VTe2 (vanadium ditelluride) (#58), (1 2 1) surface plane by r²SCAN+rVV10 → surface energy 0.84 J/m²
RuO2 (P42/mnm), (101) surface by DFT-r2SCAN → surface energy 1.60 J/m²
GeTcO4 (Pmn21), (021) surface by DFT-r2SCAN (remark: perhaps lowered by a distortion) → surface energy 1.38 J/m²
V2NbCaN5 (#63), (0 0 1) surface plane by DFT-r2SCAN → surface energy 1.07 J/m²
Ba4Ni2O7 (C2/m), (100) surface by DFT-r2SCAN → surface energy 0.36 J/m²
PdMn3 (#166), (02-21) surface plane by DFT-r2SCAN → surface energy 1.63 J/m²
La3Th9Sb13Te3 (R3), (10-14) surface by r²SCAN+rVV10 → surface energy 1.06 J/m²
ZnGe2(NH3)2(CH3)2SeS3 (#1), (1 0 1) surface plane by DFT-r2SCAN (remark: may be polar) → surface energy 0.18 J/m²
Zr3O (#193), (11-22) surface plane by DFT-r2SCAN → surface energy 1.94 J/m²
R-niobium pentoxide, (1 0 0) surface plane by DFT-r2SCAN → surface energy 0.82 J/m²
chalcopyrite NaPN2, (1 0 0) surface plane by DFT-r2SCAN → surface energy 1.76 J/m²
Pd3FeSc4Sb4 (#215), (1 0 0) surface plane by r²SCAN+rVV10 → surface energy 1.42 J/m²
Pd7B3 (#186), (21-31) surface plane by DFT-r2SCAN → surface energy 1.60 J/m²
Pd5Co2Mg4Sb4 (#111), (1 0 1) surface plane by DFT-r2SCAN → surface energy 0.79 J/m²